Simulation summary

At the ωB97M-V/C-PCM//B3LYP-D4 level, H3PO4-mediated Si–O bond scission in the SiO2 model cluster Si(OSiH3)2Cl-OSiH3 in water (3 extra explicit H2O, [etchant] = 1 M, associative pathway) (remark: this method missed its lab check; the change with temperature is unreliable) shows a log10 of the Eyring rate constant per bond (s⁻¹) at 80 °C and 1 M etchant of -1.5 and a log10 of the Eyring rate constant per bond (s⁻¹) at 160 °C and 1 M etchant of -1.1.
At the HSE06 on r2SCAN geometries level, an O atom (bonded to 2 In, 1 Ga and 1 Zn at 1.85 to 2.35 Å) in amorphous In-Ga-Zn oxide (In:Ga:Zn = 2:2:1) (defect-free, quenched sample 3) (remark: such values missed their lab check; a learned potential made the glass) shows a C_Q(¹⁷O) of -2.05 MHz.
According to r²SCAN, a Ga atom (with a share of the trapped electrons; neighbours O at 1.90, 1.95 and 1.97 Å; nearest metal In at 2.76 Å; 1.08 Å from the defect) at an O vacancy (charge 0; the missing O was bonded to 2 In and 1 Ga; nearest metals Ga at 1.1 Å, In at 2.0 Å, In at 3.0 Å, Zn at 3.2 Å and In at 3.6 Å) in a-InGaZnO4 obtained at a quenching rate of 270 K ps⁻¹ (remark: such values missed their lab check; a learned potential made the glass; includes a lasting rearrangement of the glass) has a nuclear quadrupole coupling constant C_Q of ⁷¹Ga of -23.0 MHz and an EFG asymmetry parameter η of 0.55.
At the r2SCAN+rVV10 level, a freestanding ZrO2 membrane with (011) faces and 8 cation layers, derived from the polar oIII polymorph (Pca2_1) (polar along c, 1×2 lateral cell, O²⁻ excess on the positive face and equal deficit on the negative face, each 1 per 76 Å²) (remark: not checked against measurements) shows a surface energy per unit area (mean of both faces) of 1.78 J/m^2, a ΔE_tot w.r.t. the bulk P21/c phase of 561.0 meV per cation, an energy of the uncleaved crystal above the bulk monoclinic phase (space group P21/c) of 34.8 meV per cation and an electron potential energy in vacuum outside the positive polar surface minus that outside the negative one of -0.23 eV.
At the ωB97M-V//ωB97X-D3(BJ) level, the gas-phase dissociation SiCl2(C2H4)⁻ (rearranged) → SiCl(C2H4)⁻ + Cl (remark: not checked against measurements) shows a ΔE of dissociation at 0 K of 2.94 eV.
According to r²SCAN, an O atom (bonded to 1 In and 2 Ga; 3.09 Å from the defect) at an O vacancy holding one H (charge +1; as H on metal; the missing O was bonded to 3 Ga; nearest metals Ga at 2.0 Å, Ga at 2.2 Å, Ga at 2.7 Å, Ga at 3.0 Å and Ga at 3.3 Å) in amorphous In-Ga oxide (In:Ga = 1:5) (remark: not checked against measurements; a learned potential made the glass; includes a lasting rearrangement of the glass; without the cell's charged background, about 0.2 eV higher per unit of positive charge; with the core hole its sign may differ) has an initial-state O 1s core-level shift (CLS) from the mean O binding energy in the defect-free film of -0.20 eV and a ΔE_B(O 1s, initial state) with respect to the same site in the defect-free cell of 0.05 eV.
According to rev-vdW-DF2 on r2SCAN+rVV10 geometries, one N2 molecule in BPSG oxide with atomic ratios B/Si = 3/14 and P/Si = 2/14 (simulation cell Si28B6P4O75) (bottleneck in one cell, ring of 4 Si + 1 B + 2 P + 7 O, center 1.9 Å from the closest atom of the pristine glass, closest contact d(N–O) = 2.45 Å) (remark: not checked against measurements; the glass is a bond-switching model) has a bottleneck energy of the easiest permeation path through the glass, relative to the permeant in vacuum of 1.50 eV and a bottleneck energy of the easiest diffusion path through the glass, relative to the most stable site of 1.77 eV.
At the transition-state theory on rev-vdW-DF2//r2SCAN+rVV10 (no better than guessing on published processes) level, the initial uptake of dicarbonyl(cyclopentadienyl)(ethyl)ruthenium with no inhibitor on bare Mo(110) vs. a-SiO2 (4.1 OH/nm²) (precursor supplied at 10 Pa) (remark: this method missed its lab check on sticking probabilities; first steps on ideal surfaces, not a film's selectivity; one patch of a glass that a learned potential made; the slab has a lower form; this approach missed its lab check on selectivity; uptake on Mo(110) may be too high; uptake on SiO2 is rough) shows a decadic logarithm of the uptake rate ratio r(Mo(110))/r(SiO2) at 150 °C of 6.7, a decadic logarithm of the uptake rate ratio r(Mo(110))/r(SiO2) at 250 °C of 6.4 and a decadic logarithm of the uptake rate ratio r(Mo(110))/r(SiO2) at 350 °C of 6.2.
According to ωB97M-V//r2SCAN+rVV10, the reaction Ga* + 3 F* + 3 SiCl4(g) → Ga vacancy + GaCl3(g) + 3 SiFCl3(g) at a top Ga atom (originally bonded to 6 F) on GaF3(01-12) surface at a six-coordinate site (2.01 nm^2 surface supercell) (remark: r2SCAN+rVV10 missed its lab check on which materials etch) has an overall reaction energy, normalised to the number of atoms removed of 1.64 eV.
At the transition-state theory on HSE06-D3(BJ)//r2SCAN+rVV10 level, the reaction [CH3S]* + MoO2Cl2 → Cl* + [CH3S]MoO2Cl at a full inhibitor layer of methanethiol (bound by MeSH + OH* → CH3S* + H2O; 4.5 per nm²) on amorphous Al2O3 with 7.2 OH per nm² (1.11 nm² cell, gas at 10 Pa) (remark: not checked against measurements; an unconfirmed saddle; one patch of a glass that a learned potential made; the slab has a lower form; with estimated vibrations) shows a log10(net TOF / s⁻¹) at 250 °C, without competing reactions of 2.7, a log10(net TOF / s⁻¹) at 400 °C, without competing reactions of 2.1 and a log10(net TOF / s⁻¹) at 550 °C, without competing reactions of 1.7.
According to r²SCAN, one N atom replacing one O atom in amorphous In-Ga-Zn oxide (In:Ga:Zn atomic ratio 2:1:3) (charge -1, as a nitride ion, with N bonded to Zn at 1.91 Å, Zn at 1.93 Å, In at 2.03 Å, In at 2.15 Å) (remark: a learned potential made the glass) has a maximum harmonic wavenumber ν̃_max of the defect atoms, host held fixed of 713 cm-1 and a Bader partial charge on that nitrogen of -1.52 e.
At the BEEF-vdW on rescaled rev-vdW-DF2 geometries level, Ru in place of one Ir atom 4.4 Å below the Ir(111) surface (remark: the same calculation in rev-vdW-DF2 missed its lab check on pure metals) shows an energy to replace one iridium atom with ruthenium using the elemental solids as reservoirs of -0.16 eV.
At the r2SCAN+rVV10 level, SiH3Cl-adsorbed α-cristobalite SiO2 (101) surface, 4.9 single silanol groups/nm² (intact molecule, surface coverage 0.61 nm^-2) (remark: this method missed its lab check) shows an electronic adsorption energy ΔE_ads, exothermic negative of -0.38 eV.
At the r2SCAN+rVV10 level, a 5-atom Cu cluster on bare cubic TaN(100), distorted (lowest form found, unreacted with the surface) (remark: this method missed its lab check; the slab's magnetism may be an artefact; a soft, vacancy-free slab, unlike the real crystal; the flat form isn't level) shows an energy per atom to break the cluster up completely into isolated adatoms on the surface of 0.77 eV, an energy to remove one atom from the cluster as an isolated adatom of 0.89 eV, an E_form per atom (vs. bulk metal) of 0.98 eV, a cluster binding energy per atom with respect to atoms in vacuum (> 0 if bound) of 3.16 eV and a ΔE of fission into supported clusters of size 3 and 2 of 0.97 eV.
According to r²SCAN, an O atom (bonded to 3 Ga at 1.88 to 1.90 Å) (the highest in coupling of 3 such) in am-Ga2O3 (quenched sample no. 1, free of defects) (remark: such values missed their lab check; a learned potential made the glass) has a C_Q(¹⁷O) of 6.12 MHz and an EFG asymmetry parameter η of 0.55.
According to rev-vdW-DF2, S_ad on free-standing ML TiS3 (remark: depends on the cell's size; not checked against measurements) has a binding energy of the free neutral atom to the sheet (positive if bound) of 2.10 eV.
At the rev-vdW-DF2 level, PH on the Al/Co-terminated (110) surface of CoAl shows a q_Bader(ads) of -0.68 e, an adsorption-induced work function change at a coverage of one adsorbate per 0.91 nm² of -0.30 eV and a highest harmonic vibrational frequency of the adsorbate of 2238 cm-1.
According to ωB97M-V/SMD//B3LYP-D4, HF-mediated Ge–Si bond scission in the SiGe model cluster Ge(OH)2F-SiH3 in water (3 extra explicit H2O, [etchant] = 1 M, associative pathway) (remark: this method missed its lab check) has a ΔG_RC relative to isolated reactants (T = 25 °C) of 22.9 kJ/mol, a ΔG(separated reactants → TS1) for Ge-F formation with 2 H transfers at 25 °C of 28.1 kJ/mol, a G_rel of the intermediate (adduct, 25 °C, separated reactants as reference) of 22.1 kJ/mol, a Gibbs energy of the Ge–Si cleavage/H-transfer transition state TS2 at 25 °C relative to the reactants at infinite separation of 192.2 kJ/mol and a relative Gibbs energy of the post-reaction complex (25 °C, separated reactants as zero) of 2.0 kJ/mol.
At the ωB97X-D3(BJ) level, the transition state of the gas-phase reaction WF6 + HOSiH2OSiH2OH → W(OSiH2OSiH2OH)F5 + HF (singlet path; second reactant: a molecular model of a pair of neighbouring silanols; surface modeled: silica) shows a r_H–F (forming bond) of 1.07 Å and a forming-bond H-F Mayer BO of 0.60.
At the GGA-PBEsol level, monolayer SnSe in the SnS structure (ε_xx = ε_yy = +4%, uniform P → −P switching in a fixed cell) (remark: not checked against measurements) shows a ferroelectric switching barrier of 5.81 meV per 4-atom cell.
At the ωB97M-V//ωB97X-D3(BJ) level, the gas-phase dissociative ionization e⁻ + GaMe2(Me-amd) → GaMe2 + Me-amd⁺ (rearranged) + 2 e⁻ (Me-amd: N,N'-dimethylacetamidinato) (remark: not checked against measurements) shows a thermodynamic threshold energy at 0 K of 12.33 eV.
According to GGA-PBEsol, w-Al0.67Sc0.33N:Gd with Gd at 8.33% of cation sites (zero pressure, single Al28Sc16Gd4N48 SQS realization, uniform (no nucleation or domain walls) switching through the layered hexagonal structure) has a ferroelectric polarization P_s along c, half of the total reversal 2P_s of 100.3 μC cm⁻².
At the HSE level, polar orthorhombic (Pca21) ZrO2 with Ca on 3.12% of the cation sites and compensating vacancies on 1.56% of the O sites (mechanically free, single Zr31CaO63 SQS, monodomain, long axis as 1, polarization as 3, sign of P taken from the fluorite reference) (remark: not checked against measurements) shows a C44 of 84 GPa, a C55 of 74 GPa and a C66 of 110 GPa.
At the harmonic transition-state theory on RPBE//rev-vdW-DF2 level, the reaction TiCl4* + Al* → TiCl3* + AlCl* on Al-terminated Al3Ti(110) shows a log10 of the site-normalized forward rate constant in s⁻¹ at unit coverages, 200 °C of 4.6, a log10 of the site-normalized forward rate constant in s⁻¹ at unit coverages, 300 °C of 6.1, a log10 of the site-normalized forward rate constant in s⁻¹ at unit coverages, 400 °C of 7.2 and a log10 of the backward rate constant in site⁻¹ s⁻¹ at 300 °C and unit coverages of 4.0.